Computed values

homogeneous gas-phase ligand metathesis ReF₆ + SiH₃N(CH₃)₂ → Re(N(CH₃)₂)F₅ + SiH₃F by ωB97X-D3(BJ) => reacting Re-F bond length in reactant 1 1.82 Å, Mayer bond order of the first reactant's reacting rhenium–fluorine bond 1.07, first reactant's Hirshfeld charge on rhenium 0.92 e, Si–N interatomic distance for the bond undergoing reaction in the second reactant 1.72 Å, MBO of the reacting Si–N bond in reactant 2 1.11, silicon partial charge in reactant 2 (Hirshfeld scheme) 0.34 e